Calculated properties

DFT (r2SCAN) gives an isolated 1.78 nm thick (10-10) slab of titanium [P63/mmc, no. 194] (thickness 14 atomic layers, two Ti-terminated surfaces, each cut 0.85 Å above the underlying layer, T = 300 K, I ∥ [0001]) (remark: not checked against measurements; magnetic here, unlike the bulk, perhaps spuriously; functionals differ widely on its moments; the density wasn't fully converged; its bands differ slightly from the self-consistent ones) a ballistic conductance per unit width of 12.9 G₀/nm, a G_ballistic/A of 0.560 ×10¹⁵ S/m², a conductance per unit cross section relative to bulk in the ballistic limit of 0.817, a relative conductivity σ/σ_bulk (constant-τ approximation, same τ for both) of 0.655 and a majority-spin fraction of the ballistic conductance of 51 %.
PBEsol + non-self-consistent spin-orbit coupling on rescaled r2SCAN geometries predicts that a free-standing 1.42 nm thick (100) film of Mo3Al [Pm-3n] (11 atomic layers, both faces Al/Mo-terminated, 300 K, current along the more conductive in-plane <100> axis) (remark: not checked against measurements) has a ballistic conductance per width G/W at -0.2 eV relative to the Fermi level of 9.30 G₀/nm, a ballistic conductance per width G/W at -0.1 eV relative to the Fermi level of 9.98 G₀/nm, a ballistic conductance per width G/W at +0.1 eV relative to the Fermi level of 10.2 G₀/nm and a ballistic conductance per width G/W at +0.2 eV relative to the Fermi level of 11.3 G₀/nm.
RPBE on rescaled r2SCAN geometries gives an isolated 0.71 nm thick (110) slab of zirconium trialuminide [I4/mmm, no. 139] (D0₂₃-type film of 5 atomic planes, Al termination on both sides, T = 300 K, I ∥ [1-1-1]) (remark: not checked against measurements) a ballistic conductance per width G/W at -0.2 eV relative to the Fermi level of 4.82 G₀/nm, a ballistic conductance per width G/W at -0.1 eV relative to the Fermi level of 4.79 G₀/nm, a ballistic conductance per width G/W at +0.1 eV relative to the Fermi level of 3.74 G₀/nm and a ballistic conductance per width G/W at +0.2 eV relative to the Fermi level of 3.03 G₀/nm.
PBEsol on rescaled r2SCAN geometries predicts that an isolated 1.9 nm thick (10-11) slab of rhenium [P63/mmc, no. 194] (thickness 18 atomic layers, two Re-terminated surfaces, each cut 0.35 Å above the underlying layer, T = 300 K, I ∥ [1-210]) (remark: not checked against measurements) has a ballistic conductance per unit width of 23.9 G₀/nm, a G_ballistic/A of 0.981 ×10¹⁵ S/m², a conductance per unit cross section relative to bulk in the ballistic limit of 0.848 and a relative conductivity σ/σ_bulk (constant-τ approximation, same τ for both) of 0.634.
RPBE on rescaled r2SCAN geometries predicts that an isolated 0.8 nm thick (100) slab of copper dialuminide [I4/mcm, no. 140] (8-layer slab, Al-terminated on both sides, outermost Al–Al interlayer spacing 1.09 Å before relaxation, ordered N adlayer on the top surface at 3.5 atoms/nm², transport along [010] at 300 K) (remark: not checked against measurements; partly reconstructed from the ideal cut) has a ballistic conductance per width G/W at -0.2 eV relative to the Fermi level of 4.99 G₀/nm, a ballistic conductance per width G/W at -0.1 eV relative to the Fermi level of 5.54 G₀/nm, a ballistic conductance per width G/W at +0.1 eV relative to the Fermi level of 5.06 G₀/nm and a ballistic conductance per width G/W at +0.2 eV relative to the Fermi level of 4.74 G₀/nm.
PBEsol on rescaled r2SCAN geometries predicts that an isolated 0.46 nm thick (111) slab of wolfram [Im-3m, no. 229] (5 atomic layers thick, [1-21] transport direction, T = 300 K) (remark: not checked against measurements; very sensitive to the Fermi level) has a ballistic conductance per width G/W at +0.1 eV relative to the Fermi level of 1.59 G₀/nm.
PBEsol on rescaled r2SCAN geometries predicts that an isolated 0.72 nm thick (110) slab of AlSc [Pm-3m, no. 221] (3 atomic layers thick, [001] transport direction, T = 300 K) (remark: not checked against measurements) has a ballistic conductance per unit width of 6.43 G₀/nm, a G_ballistic/A of 0.702 ×10¹⁵ S/m², a conductance per unit cross section relative to bulk in the ballistic limit of 1.89 and a relative conductivity σ/σ_bulk (constant-τ approximation, same τ for both) of 1.40.
PBEsol on rescaled r2SCAN geometries predicts that a free-standing 0.43 nm thick (111) film of OsAl [Pm-3m] (5 atomic layers, both faces Al-terminated, 300 K, current along [1-21]) (remark: not checked against measurements; functionals differ widely on its moments) has a ballistic conductance per width G/W at -0.2 eV relative to the Fermi level of 6.45 G₀/nm, a ballistic conductance per width G/W at -0.1 eV relative to the Fermi level of 6.23 G₀/nm, a ballistic conductance per width G/W at +0.1 eV relative to the Fermi level of 5.22 G₀/nm and a ballistic conductance per width G/W at +0.2 eV relative to the Fermi level of 4.75 G₀/nm.